DFT results

| Compound | Symmetry | Case | Method | Remark | Result |
|---|---|---|---|---|---|
| freestanding Hf0.5Zr0.5O2 membrane with (001) faces and 8 cation layers, derived from the polar oIII polymorph (Pca2_1) | - | polar axis c, Hf and Zr in alternate planes, bare, faces named by its polarization as cut | r2SCAN+rVV10 | not checked against measurements; the film left that phase as it relaxed, and what it became depends on the search | mean cation q_Bader (cation layer 1 from the +P face) 2.59 e; mean cation q_Bader (cation layer 2 from the +P face) 2.64 e; mean cation q_Bader (cation layer 3 from the +P face) 2.66 e; mean cation q_Bader (cation layer 4 from the +P face) 2.66 e; mean cation q_Bader (cation layer 5 from the +P face) 2.66 e; mean cation q_Bader (cation layer 6 from the +P face) 2.66 e |
| amorphous InGaZnO4 of low density (4.75 g/cm³) | - | O atom (bonded to 1 In, 1 Ga and 1 Zn; 3.21 Å from the defect) at an O vacancy holding one H (charge -1; as H on metal; the missing O was bonded to 1 In and 2 Ga; nearest metals Ga at 1.6 Å, Ga at 1.8 Å, In at 2.3 Å, Zn at 3.2 Å and Zn at 3.2 Å) | HSE06 on r2SCAN geometries | such values missed their lab check; a learned potential made the glass; metals trap two of the electrons, and in HSE06 such forms are almost never as stable as charge +1 | C_Q (e²qQ/h) of ¹⁷O 5.50 MHz |
| two-atom system of uncharged Tc and In in free space | - | lowest electronic state found, spin-unrestricted | scalar-relativistic ωB97M-V | unlike r2SCAN's | net unpaired electron count at an internuclear distance of 1.5 Å 0.00 |
| 4H-SiC (P63mc) with Ga on 2.78% of the Si sites (1.3×10²¹ cm⁻³) | - | periodic array of neutral dopants, site beside 4 C (hexagonal), at the undoped r2SCAN lattice, site symmetry 3m, no spin-orbit coupling | TASK on r2SCAN geometries | not checked against measurements; another form is close in energy, and other methods may prefer it | number of free holes per dopant atom 1 |
| monoclinic HfO2 | P21/c | Cu_Hf center, in its lowest form at each charge | DFT-r2SCAN | the spin is unsure; the supercell may bias an open shell's anisotropy; not checked against measurements | lowest principal elastic dipole moment at charge -1 and E_F = E_v (positive sign: defect expands the lattice) -9.4 eV; intermediate principal value of the elastic dipole tensor (positive = expansive) for charge state -1, Fermi level at the VBM -2.0 eV; maximum eigenvalue of the elastic dipole tensor P_ij for q = -1 and E_F = E_VBM (positive = expansive) 2.4 eV |
| the reaction N2H4* → NH2NH* + H* on Mo(110) precovered with 10.7 O per nm² | - | 1.12 nm² cell | RPBE//rev-vdW-DF2 | not checked against measurements; the layer rearranges into a lower form than its reference; the layer has a lower arrangement that the search missed | ΔE_r (each adsorbed species calculated separately) -0.65 eV |
| Si dangling bond (three C back bonds) near the interface of SiO2 with the polar faces of 4H-SiC | - | 0.8 Å into the 4H-SiC from interface 1, the Si face, (0001), of 4H-SiC against SiO2, total charge +1, reaction: Si-H + H on an anion → bare Si + H2 | DFT-r2SCAN | one path at one site in one model; the H2 is bound to the site; only H's modes are counted; the same calculation in HSE06 missed its lab check | ΔZPE of the forward barrier for H -0.178 eV; zero-point energy correction to the forward activation energy, with deuterium -0.126 eV; ΔZPE of the reverse barrier with hydrogen -0.065 eV; zero-point energy correction to the reverse barrier for deuterium -0.046 eV; ΔZPE of reaction for H -0.113 eV; change in reaction energy due to zero-point energy, deuterated -0.080 eV |
| wurtzite AlN co-doped with Zn (8.33% of cation sites) and Ta (4.17% of cation sites) | - | stress-free, one quasi-random Al42Zn4Ta2N48 cell | DFT-r2SCAN | - | longitudinal bulk acoustic wave velocity along the c axis, open circuit 9.74 km/s |
| the gas-phase dissociative electron attachment e⁻ + RhI4 → RhI3⁻ + I | - | - | ωB97M-V//ωB97X-D3(BJ) | not checked against measurements; unsure, as CCSD(T) disagrees; a ground state's spin is unsure | thermodynamic energy threshold E_thr at 0 K -2.85 eV |
| the gas-phase ion-pair formation e⁻ + IrCl3Br → IrCl2Br⁺ + Cl⁻ + e⁻ | - | - | CCSD(T)//ωB97X-D3(BJ) | not checked against measurements; a ground state's spin is unsure | thermodynamic energy threshold E_thr at 0 K 8.06 eV |
| Ru(tmm)(CO)2* → Ru(CO)2* + tmm* on the Ru(10-15) surface | - | tmm: trimethylenemethane | rev-vdW-DF2 | this method missed its lab check; the saddle is mainly another motion than the bond's breaking | activation energy from the adsorbed reactant 0.28 eV |
| clean (10-10) face of Al0.25Ga0.75N | - | reaction NH3(g) → NH2* + H* (dissociative adsorption; NH2 goes to the Ga atom and H to the N atom) at two bonded surface atoms (bare Ga and bare N), 1.29 nm² cell | r2SCAN+rVV10 | one random arrangement of the alloy | ΔE_ZPE of the TS with respect to the separated reactants -0.03 eV; ΔE_ZPE of the product state, referenced to the separated reactants 0.08 eV |